DFT results

Cl-terminated monoclinic HfO2(-111) (2.3 terminal and 6.9 bridging Cl nm⁻²), tricarbonyl(2,3-dimethylbutadiene)ruthenium adsorbed, A = 1.31 nm² per cell / transition-state theory on optB88-vdW//r²SCAN+rVV10 (remark: not checked against measurements; includes the strain of a crowded layer) / log10 k_des (k_des in s⁻¹) for desorption of the intact molecule at 150 °C 10.4 / log10 k_des (k_des in s⁻¹) for desorption of the intact molecule at 250 °C 11.9 / log10 k_des (k_des in s⁻¹) for desorption of the intact molecule at 350 °C 12.9
bare TiN(100), tricarbonyl(trimethylenemethane)ruthenium adsorbed on a full inhibitor layer of phenylphosphonic acid (bound by PhPO3H2 → PC6H6O3* + ½ H2; 4.5 per nm²), 1.78 nm² cell / transition-state theory on optB88-vdW//r²SCAN+rVV10 (remark: not checked against measurements; its electronic state is in doubt; with estimated vibrations) / log10 k_des (k_des in s⁻¹) for desorption of the intact molecule at 150 °C 12.6